compound  space group  system  functional  remark  result
MgZn5O6  R3  neutral oxygen monovacancy (site 4 of 4), 24-atom supercell  PBE  -  mean outward shift of the defect site's first shell of neighbours -0.192 Å; largest shift of a host atom 0.253 Å
Y4As2S3  P-6m2  -  SevenNet-l3i5 (machine-learned potential)  -  shear modulus (Hill average) 23.15 GPa; Young's modulus (Hill average) 62.45 GPa; elastic constant C11 102.7 GPa; elastic constant C12 66.62 GPa; elastic constant C13 40.31 GPa; elastic constant C33 119.9 GPa
(001)-oriented TaMo2 surface  Cmcm  film 6.7 angstroms in thickness  PBEsol  -  work function 4.73 eV
Li2TaNbO6  R3  -  PBE  -  transverse speed of sound in a polycrystal 3.445 km/s; elastic Debye temperature 513.9 K
(110)-oriented Sc2Ta2GaAs surface  F222  film 4.5 angstroms in thickness  PBE  -  work function 3.83 eV
LaBiAl2O6  R3  -  PBE+D3  doubtful: it includes the strain energy of another functional's geometry  formation energy -2.67 eV per atom
Nb6BiSb  Pm-3  Si substituting for Sb, 1 in 4  PET-MAD-S 1.6 (machine-learned potential)  -  substitution energy -0.13 eV
RhCd2  P4/mmm  neutral rhodium on the cadmium site, -0.8% biaxial strain in the (001) plane, 24-atom supercell  LDA  -  density of states within about 0.4 eV of the Fermi level 0.512 states/eV per atom
ZrSiO4 (zirconium silicate)  I-4m2  (100) surface plane, film 7.4 angstroms in thickness  PBE  doubtful: it includes the strain energy of another functional's geometry  surface energy 0.62 J/m²
LaIrGe3  I4mm  (100) surface, 4.5 Å film  r²SCAN  doubtful: it includes the strain energy of another functional's geometry  surface energy 1.13 J/m²
FeCo2  -  (0001)-oriented slab, roughly 12 Å in thickness, corresponding to a {111} face of the cubic parent  PBEsol  -  magnetic moment 1.93 μB per atom
TaSi2  P3112  neutral H interstitial, 27-atom cell  PBE  -  density of states within about 0.4 eV of the Fermi level 0.297 states/eV per atom
CdCl2-type nickel iodide  R-3m  isolated sheet, 2 layers thick  LDA  not the ground state  ionization energy 5.26 eV
ordered ZrS1.5Se0.5  P3m1  neutral selenium monovacancy, 24-atom supercell  rSCAN  doubtful: the moment doesn't fit the electron count, so bands are partly filled on this k-mesh  net spin moment of the cell 1.766 μB; largest spin moment on one atom 0.264 μB
MgPb  Pmma  -  r²SCAN  -  mean Fermi velocity 12.21 10⁵ m/s
TiSi3O8  Immm  -  PBEsol  -  formation energy -2.84 eV per atom